1. low-density amorphous InGaZnO4 (5.53 g/cm³), O atom (neighbours Ga at 1.87 Å (which has 4 O), Zn at 1.95 Å (3 O), Zn at 2.05 Å (4 O), In at 2.38 Å (6 O); 3.64 Å from the defect) at an O vacancy holding one H (charge -1; as H on metal; the missing O was bonded to 1 Ga and 2 Zn; nearest metals Ga at 1.8 Å, Zn at 2.1 Å, Zn at 2.6 Å, In at 2.9 Å and Ga at 3.1 Å): HSE06 ΔSCF on r2SCAN geometries (remark: not checked against measurements; a learned potential made the glass; the structure isn't a minimum in HSE06; it may ionize in a larger cell; metals trap two of the electrons, and in HSE06 such forms are almost never as stable as charge +1; includes a lasting rearrangement of the glass; without the cell's charged background, about 0.2 eV higher per unit of positive charge) O 1s core-level shift (CLS) from the mean O binding energy in the pristine film 0.42 eV